DFT results

Task: estimate the OFR2 result for Au_Pt (12-fold site) in CoPt2 (P-62m, no. 189) (substituted fraction x = 1/18) (remark: doubtful: it includes the strain energy of another functional's geometry).
Answer: substitutional energy 0.55 eV

Task: estimate the PET-OMat-S (machine-learned potential) result for Al substituting for Ge in Sc4Rh7Ge6 (Im-3m) (1 in 12).
Answer: substitutional energy 0.07 eV

Task: estimate the r²SCAN result for Cd_Zn (next to 1 Ni and 2 Zn) in La2NiZn3 (Pmm2, no. 25) (substituted fraction x = 1/12).
Answer: substitutional energy 0.07 eV

Task: estimate the r2SCAN+D3(BJ) result for Au_In (site 1 of 2) in monoclinic indium orthovanadate (C2/m, no. 12) (substituted fraction x = 1/4).
Answer: substitutional energy 6.11 eV

Q: What does DFT-LDA give for P substituting for Sb in Al5AsSb4 (I-4) (1 in 16) (remark: doubtful: it includes the strain energy of another functional's geometry)?
A: The substitutional energy is -0.61 eV.

Q: What does GGA-PBEsol give for Zn_Ga in Ga2Al2AsSb3 (P-4m2, no. 115) (substituted fraction x = 1/8)?
A: The substitutional energy is 0.47 eV.

Task: estimate the AM05 result for Pt_Cu in AgCu2O4 (C2/c, no. 15) (substituted fraction x = 1/8) (remark: doubtful: it includes the strain energy of another functional's geometry).
Answer: substitutional energy -0.38 eV

Task: estimate the r²SCAN result for Cd_Cu (site 3 of 3) in Cu5Si2S7 (P1, no. 1) (substituted fraction x = 1/10).
Answer: substitutional energy -0.54 eV

Q: What does BEEF-vdW give for Zn_Pd in Y2Pd6B (Fm-3m, no. 225) (substituted fraction x = 1/24) (remark: doubtful: it includes the strain energy of another functional's geometry)?
A: The substitutional energy is 1.34 eV.

Q: What does r²SCAN give for Co substituting for W in WP2 (Cmc21) (1 in 12)?
A: The substitutional energy is 1.56 eV.

Q: What does DFT-LDA give for Br_Se (4-fold site) in cupric selenide (Cmcm, no. 63) (substituted fraction x = 1/18) (remark: doubtful: it includes the strain energy of another functional's geometry)?
A: The substitutional energy is -0.22 eV.

Task: estimate the GGA-PBEsol result for S_O (site 1 of 4) in magnesium metasilicate (Imm2, no. 44) (substituted fraction x = 1/18).
Answer: substitutional energy 5.43 eV

Task: estimate the PET-OMat-S (machine-learned potential) result for In_Ga (site 1 of 3) in Ga3Al4P6As (Cm, no. 8) (substituted fraction x = 1/9).
Answer: substitutional energy 0.44 eV

Q: What does WC give for vanadium at the Zr position (13-fold site) in Zr3AgZn2 (P4/mmm, no. 123) (substituted fraction x = 1/12) (remark: doubtful: it includes the strain energy of another functional's geometry)?
A: The substitutional energy is 0.90 eV.

Task: estimate the r²SCAN result for C substituting for N (next to 2 Al, 1 Ga and 3 Sc) in Sc2Ga3AlN6 (C2/m) (1 in 18).
Answer: substitutional energy 4.02 eV

Task: estimate the SG4 result for Bi_W in W2MoReS8 (Imm2, no. 44) (substituted fraction x = 1/4) (remark: doubtful: it includes the strain energy of another functional's geometry).
Answer: substitutional energy 6.06 eV

Task: estimate the GGA-PBEsol result for Cd_Ag in Au2Ag (Fddd, no. 70) (substituted fraction x = 1/8).
Answer: substitutional energy -0.41 eV

Q: What does GGA-PBEsol give for P substituting for C (next to 1 Al) in Y5Al3C4 (P4/mbm) (1 in 16)?
A: The substitutional energy is -0.91 eV.

Q: What does r²SCAN give for Sr_Ba (14-fold site) in Ba2Mg3Si4 (P-1, no. 2) (substituted fraction x = 1/8)?
A: The substitutional energy is 0.16 eV.

Task: estimate the r2SCAN+rVV10 result for Al substituting for Ni in 2H-BaNiO3 (P63/mmc) (1 in 6).
Answer: substitutional energy -3.84 eV

Task: estimate the MS-B86bl result for Si_Al in Hf2WAl3 (R-3m, no. 166) (substituted fraction x = 1/12) (remark: doubtful: it includes the strain energy of another functional's geometry).
Answer: substitutional energy -0.18 eV

Q: What does GGA-PBEsol give for Cu substituting for Au in Fr4AuBr3 (Cmmm) (1 in 4)?
A: The substitutional energy is 1.57 eV.

Q: What does HSE give for Nb_V in V2WFe (Fm-3m, no. 225) (substituted fraction x = 1/16)?
A: The substitutional energy is 0.53 eV.

Q: What does r²SCAN give for Al_Co in ScFeCo2C (P4/mmm, no. 123) (substituted fraction x = 1/12) (remark: doubtful)?
A: The substitutional energy is 0.35 eV.

Q: What does HSE give for Sn_Ge in wurtzite-stannite Cu2HgGeS4 (substituted fraction x = 1/4) (remark: doubtful: it includes the strain energy of another functional's geometry)?
A: The substitutional energy is 0.11 eV.

Task: estimate the r²SCAN result for Cd_Ga in NiGaF6 (R-3, no. 148) (substituted fraction x = 1/4) (remark: doubtful).
Answer: substitutional energy 3.54 eV

Task: estimate the AM05 result for O_N (site 4 of 4) in YSc4GaN6 (P2/m, no. 10) (substituted fraction x = 1/12) (remark: doubtful: it includes the strain energy of another functional's geometry).
Answer: substitutional energy -2.59 eV

Task: estimate the PET-MAD-S 1.6 (machine-learned potential) result for B substituting for C (next to 6 Nb) in TaNb2MoC2 (P3m1) (1 in 8).
Answer: substitutional energy 0.37 eV

Q: What does HSE give for Pd_Au in Zr2AuAl2 (P4/mbm, no. 127) (substituted fraction x = 1/8) (remark: doubtful: it includes the strain energy of another functional's geometry)?
A: The substitutional energy is -0.56 eV.

Q: What does DFT-LDA give for P_Si (site 6 of 14) in GeSi7 (P1, no. 1) (substituted fraction x = 1/28) (remark: doubtful: it includes the strain energy of another functional's geometry)?
A: The substitutional energy is 0.14 eV.

Q: What does WC give for Ge_In in a sheet of InSbO3 (substituted fraction x = 1/6)?
A: The substitutional energy is 1.61 eV.

Task: estimate the HSE result for Hf_Mo in Ti2MoPd (P4/mmm, no. 123) (substituted fraction x = 1/8).
Answer: substitutional energy 0.91 eV